Crystal  System  Theory  Remark  Result
rutile-phase TiO2 with 1 substitutional Ge on the Ti sublattice per 8-formula-unit supercell  (101) film clamped to the lattice of IrO2, space group P-1, the ideal rutile cell's axes, single domain at 0 K and fixed strain  r2SCAN+rVV10 with PBEsol's Born charges and ε∞  this method missed its lab check; undoped rutile TiO2 comes out much too soft  mean static permittivity 134; static permittivity normal to the film 148; static permittivity along a 143; static permittivity along b 111; static permittivity along c 147
tetragonal (P42/nmc) HfO2:Al,F with Al at a cation-site fraction of 6.25% and F at an anion-site fraction of 3.12%  stress-free, one quasi-random Hf30Al2O62F2 cell  r2SCAN meta-GGA  the same calculation in r2SCAN+rVV10 missed its lab check; the tetragonal cell is distorted, and is tetragonal only on average; the cell is held, and may deform if free; functionals disagree widely; the atoms moved further after the cell was relaxed, which leaves some stress  mean static permittivity (at fixed strain) 60.5; lowest principal static permittivity (at fixed strain) 18.4; middle principal static permittivity (at fixed strain) 44.4; highest principal static permittivity (at fixed strain) 118.6
P21/c phase of Hf0.5Zr0.5O2  clamped to the polar phase's (011) plane at -3% biaxial strain, in its own lowest orientation, one quasi-random Hf16Zr16O64 cell  DFT-LDA  not checked against measurements  mean static permittivity (at fixed strain) 19.3; static permittivity normal to the film (at fixed strain, with its long axis at about 45° to the film's normal, its twofold axis in the film's plane and the normal within its acute angle) 18.0; mean optical permittivity 5.11; lowest principal static permittivity (at fixed strain) 15.8; middle principal static permittivity (at fixed strain) 19.2; highest principal static permittivity (at fixed strain) 23.0
polar orthorhombic (Pca21) ZrO2 with Al on 6.25% of the cation sites and W on 3.12% of the cation sites  stress-free, one quasi-random Zr29Al2WO64 cell  r2SCAN+rVV10  -  mean static permittivity (at fixed strain) 28.2; static permittivity along the long axis a (at fixed strain) 20.5; static permittivity along b (at fixed strain) 29.7; static permittivity along the polar axis c (at fixed strain) 34.5
monoclinic (P21/c) ZrO2 with uncompensated vacancies on 6.25% of the O sites  stress-free, Zr32O60 cell  HSE06 hybrid DFT  not checked against measurements  mean static permittivity (at fixed strain) 19.5; mean optical permittivity 5.55; lowest principal static permittivity (at fixed strain) 16.3; middle principal static permittivity (at fixed strain) 20.2; highest principal static permittivity (at fixed strain) 22.0
Hf0.5Zr0.5O2 (polar orthorhombic, No. 29) doped with Lu and Ta on 12.5% and 12.5% of the cation sites respectively  stress-free, one quasi-random Hf12Zr12Lu4Ta4O64 cell  GGA-PBEsol  -  mean static permittivity (at fixed strain) 24.8; static permittivity along the long axis a (at fixed strain) 22.0; static permittivity along b (at fixed strain) 27.6; static permittivity along the polar axis c (at fixed strain) 24.8
anatase TiO2:Sc,V (1 Sc and 1 V at Ti sites, 8-formula-unit cell)  lowest arrangement found, stress-free, space group P-42m, the ideal anatase cell's axes a ≤ b, single domain at 0 K and fixed strain  GGA-PBEsol  the same calculation in r2SCAN+rVV10 missed its lab check  mean static permittivity 52.3; static permittivity along a 62.2; static permittivity along b 62.2; static permittivity along c 32.7
rutile TiO2 with 1 Sb for Ti and 1 N for O in 8 formula units  lowest arrangement found, stress-free, space group Imm2, the ideal rutile cell's axes a ≤ b, single domain at 0 K and fixed strain  DFT-LDA  the same calculation in r2SCAN+rVV10 missed its lab check; functionals disagree on how polar it is; undoped rutile TiO2 comes out much too soft  mean static permittivity 140; static permittivity along a 128; static permittivity along b 128; static permittivity along c 165